Computed values

Formula & System & Method & Remark & Result \\
\hline
gaseous W(OMe)6 & - & PBE0-D3(BJ) & - & shortest W-O distance (centre to ligand) 1.887 Å; longest W-O distance (centre to ligand) 1.906 Å; intrinsic atomic orbital charge on the central W 2.02 e; Bader charge on the central W 3.21 e \\
In-Ga-Zn oxide (amorphous, 5:1:3 metal atomic ratio) & Zn atom (bonded to 5 O; 3.55 Å from the defect) at an O vacancy (charge 0; the missing O was bonded to 2 In, 1 Ga and 1 Zn; nearest metals Ga at 1.7 Å, Zn at 1.7 Å, In at 2.5 Å, In at 3.0 Å and Ga at 3.5 Å) & r2SCAN & not checked against measurements; a learned potential made the glass; with the core hole its sign may differ & initial-state Zn 1s binding-energy shift (relative to its element's mean in the defect-free film) -0.20 eV; initial-state Zn 1s binding-energy shift (relative to the same atom without the defect) -0.23 eV \\
reaction of Si(NH2)3-NHSiH3 (Si3N4 cluster model) with two HF in water to break the Si–N bond & 3 further explicit waters, etchant at 1 mol/L, its parts already together, associative path & ωB97M-V/C-PCM//B3LYP-D4 & this method missed its lab check & Gibbs energy of the third intermediate relative to the separated reactants (adduct, 25 °C) -86.6 kJ/mol; Gibbs energy of the fourth intermediate relative to the separated reactants (adduct, 25 °C) -44.5 kJ/mol; Gibbs energy of the fifth transition state relative to the separated reactants (H transfer, 25 °C) -43.9 kJ/mol; Gibbs energy of the fifth intermediate relative to the separated reactants (adduct, 25 °C) -53.6 kJ/mol; Gibbs energy of the sixth transition state relative to the separated reactants (Si-N breaks, 25 °C) -44.6 kJ/mol; Gibbs energy of the product complex relative to the separated reactants (25 °C) -93.6 kJ/mol \\
O-site N dopant in low-density a-InGaZnO4 (4.75 g/cc) & at an O site originally bonded to Ga at 1.82 Å, In at 2.15 Å, In at 2.16 Å, Fermi level at the conduction band minimum, against ½N2 and ½O2 & r2SCAN & a learned potential made the glass; not checked against measurements, and a related check on crystals missed; one site in one model; the holes would rather be in the valence band & formation energy (charge +1) 6.20 eV \\